[r2SCAN+rVV10] Al-doped monoclinic HfO₂ (P21/c) with Al on 6.25% of cation sites and charge-compensating vacancies on 1.56% of O sites, film constrained in plane to the (111) net of the polar phase, biaxially strained by +1%, own lowest-energy orientation, alloy modeled by one Hf₃₀Al₂O₆₃ SQS (remark: the monoclinic phase is strongly distorted): average Bader charge of Al = 2.59 e, average Bader charge of Hf = 2.73 e, average Bader charge of O = -1.38 e
[unimolecular rate theory on CCSD(T)//PBE0-D3(BJ)] gaseous CH2F2, p = 10 Pa, p(N₂) = 100 Pa (remark: the same calculation in ωB97M-V missed its lab check on main-group rates): log10 of the total first-order rate constant for one-step unimolecular decomposition, in s⁻¹, at 100 °C = -33.1, log10 of the total first-order rate constant for one-step unimolecular decomposition, in s⁻¹, at 200 °C = -23.4, log10 of the total first-order rate constant for one-step unimolecular decomposition, in s⁻¹, at 300 °C = -17.2, log10 of the total first-order rate constant for one-step unimolecular decomposition, in s⁻¹, at 400 °C = -12.8
[r²SCAN] an O vacancy in amorphous In-Ga-Zn oxide (In:Ga:Zn = 1:3:6), 154-atom sample no. 8 (remark: a learned potential made the glass; not checked against measurements): mean ΔE over all O sites (local relaxation only, reference: most stable form found), charge +2 = 2.02 eV, standard deviation of the site-resolved energy over all O sites for q = +2, each only locally relaxed = 0.75 eV
[harmonic transition-state theory on rev-vdW-DF2] reaction TiBr4* + SiI3* → TiBr3* + SiBrI3* on Si-terminated TiSi(210) (axes b < c < a) (remark: this method missed its lab check on barriers; an adsorbate has partly split; close to its periodic image, so may depend on the cell's size; a lower path, on which other bonds change too, may exist; a much lower path may exist; no saddle was found on the path): log10 of the forward rate constant in s⁻¹ at 200 °C, per site at unit coverages = -5.1, log10 of the forward rate constant in s⁻¹ at 300 °C, per site at unit coverages = -1.8, log10 of the forward rate constant in s⁻¹ at 400 °C, per site at unit coverages = 0.5, log10 of the backward rate constant in site⁻¹ s⁻¹ at 300 °C and unit coverages = 1.6
[LC-ωPBE-D3(BJ)/SMD//B3LYP-D4] aqueous cleavage of the Hf-O bond of Hf(OH)3-OAl(OH)2(H2O) (a cluster model of doped or mixed HfO2) by HF with H3O⁺, 3 additional explicit water molecules, 1 M preassociated etchant, incoming ligand binds to the metal first (remark: this method missed its lab check; the change with temperature is unreliable; the metal has fewer neighbors than in many solids, so may react far more easily than its film; the metal may hold too few waters; ωB97M-V's barriers on metals are below measured ones; forms with a further bridge, which can be much lower, were left out): log10(k_Eyring/s⁻¹) per bond at 80 °C with 1 mol/L pre-associated etchant = 6.3
[r2SCAN + transition-state theory with r2SCAN vibrations] ruthenium monosilicide in Pm3̄m, Vac_Ru defect (remark: this method missed its lab check on diffusion in compounds): log10(D_defect / cm² s⁻¹) at 300 °C = -35.1
[a collision-limit estimate on CCSD(T)//PBE0-D3(BJ)] gas-phase reaction GeBr → Ge + Br (remark: not checked against measurements): log10 k∞ (s⁻¹), upper bound, 200 °C = -21.7, log10 k∞ (s⁻¹), upper bound, 300 °C = -15.4, log10 k∞ (s⁻¹), upper bound, 400 °C = -11.0
[HSE06 on r2SCAN geometries] amorphous In-Ga-Zn-O (In:Ga:Zn = 1:2:1), O vacancy holding one H (charge 0; as H on metal; the missing O was bonded to 1 In and 2 Ga; nearest metals Ga at 1.9 Å, Ga at 1.9 Å, Zn at 3.0 Å, Ga at 3.1 Å and Ga at 3.2 Å) (remark: not checked against measurements; a learned potential made the glass; this form is never the stable one in HSE06): standard deviation of the full EPR spectrum due to In, Ga and H hyperfine splittings = 568.0 mT, standard deviation of the complete electron paramagnetic resonance line shape from hyperfine coupling to all indium, gallium and hydrogen nuclei but the single largest contributor = 41.5 mT, participation ratio (PR) of the spin density as a fraction of a roughly 170-atom cell = 0.032
[DLPNO-CCSD(T)/CBS//B3LYP-D4 plus ωB97M-V/SMD solvation] aqueous cleavage of the Si-O bond of SiF3-OH by OH⁻, 3 additional explicit H₂O, etchant at 1 mol L⁻¹, associative reaction path (remark: this method missed its lab check; the change with temperature is unreliable): log10 of the pseudo-first-order Eyring rate constant per bond in s⁻¹ at 80 °C and 1 mol/L etchant = 0.8
[CCSD(T)//ωB97X-D3(BJ)] gas-phase dissociation InH2(NHMe) → InH(NHMe) + H (remark: not checked against measurements): bond strength (BDE, 0 K) = 3.07 eV
[LDA on r2SCAN+rVV10 geometries] As replacing N at the 180° (101̄0) DW in wurtzite-phase AlN, inversion domain boundary of zigzag IDB* type, charge state 0, wall area per defect 93 Å², wall advancing as a flat plane (remark: not checked against measurements): ΔE‡ of the domain-wall step through the defect, easier direction = 3.111 eV, energy barrier for the domain wall to step through the defect in the harder direction = 3.174 eV, highest overall energy barrier for domain-wall motion past the defect in the easier direction = 3.253 eV, overall activation energy for the domain wall to cross the defect, harder direction = 3.287 eV, pristine-wall migration barrier for the same area of wall = 2.976 eV
[HSE06] alpha-quartz SiO2 in P3221, B on Si's site, charge 0, spin 1/2, about C1 symmetry, nucleus: Si with 4 O at 1.61 to 1.62 Å, 4.18 Å from the atom with the most spin (remark: the isotropic part lacks core polarization): ²⁹Si A-tensor principal component of least magnitude = 0.72 MHz, ²⁹Si principal hyperfine coupling constant (intermediate in magnitude) = 1.24 MHz, largest-magnitude principal value of the ²⁹Si hyperfine tensor = 1.26 MHz
[optB88-vdW//rev-vdW-DF2] conversion of adsorbed CHCHCHCHCC and adsorbed oxygen into adsorbed CCHCHCHCC and adsorbed OH on Cu(111) (remark: not checked against measurements): ΔrE for separately adsorbed species = -0.38 eV
[TASK on r2SCAN geometries] c-Si (Fd-3m) containing 1.5×10²¹ Te atoms per cm³ on lattice sites (3.12 at.%), periodic dopants in charge state q = 0, undoped lattice parameters from r2SCAN, w/o SOC (remark: not checked against measurements): theoretical band gap Eg of the undoped host = 1.024 eV
[PBEsol] polar orthorhombic Hf₀.₅Zr₀.₅O₂ with Ti substituting for 6.25% of the cations, (111) epitaxial film, +2% biaxial strain, alloy modeled by one Hf₁₅Zr₁₅Ti₂O₆₄ SQS, polarization reversal of 32 formula units along the lowest path found without constraints (remark: not checked against measurements): polarization switching barrier = 33.0 meV per formula unit
[ωB97X-D3(BJ)] gaseous RhO3⁺, triplet, cation of: rhodium trioxide (remark: a ground state's spin is unsure): q_Hirshfeld(Rh) = 1.10 e, Hirshfeld charge on each O atom = -0.03 e, Hirshfeld spin population on the Rh atom = 0.95, minimum O atomic spin population (Hirshfeld) = -0.82, maximum Hirshfeld spin population ρs(O) = 0.93